Calculated properties

According to rev-vdW-DF2, SiAs₂Se₄ [Cm, No. 8] has a net moment of 0.00 μB per atom.
According to DFT (r2SCAN), Zn₂SrK₂O₄ [C2/m, No. 12] has a net moment of 0.00 μB per atom.
According to DFT (r2SCAN), BaBi2O5 [Cmcm] has a net moment of 0.00 μB per atom.
At the DFT (r2SCAN) level, MgSnF6 [Fm-3m] shows a net moment of 0.00 μB per atom.
At the r2SCAN+rVV10 level, DyMoB4 [Pbam] (remark: 4f moments left out) shows a net moment of 0.00 μB per atom.
At the HSEsol level, Al₄In₄Cu₈OTe₁₅ [P1, No. 1] shows a net moment of 0.00 μB per atom.
According to r2SCAN+rVV10, HfZnF₆ [R3̄, No. 148] has a net moment of 0.00 μB per atom.
According to DFT (r2SCAN), MnN₂O₆ [Pa3̄, No. 205] has a net moment of 0.00 μB per atom.
According to DFT (r2SCAN), V7Ga [I4/mmm] has a net moment of 0.00 μB per atom.
According to r2SCAN+rVV10, Rb₂CaC₂O₆ [R3̄m, No. 166] has a net moment of 0.00 μB per atom.
At the DFT-PBEsol level, NbSiSb [P4/nmm, No. 129] shows a net moment of 0.00 μB per atom.
According to r2SCAN+rVV10, Ag₂SiSe₃ [Cmc2₁, No. 36] has a net moment of 0.00 μB per atom.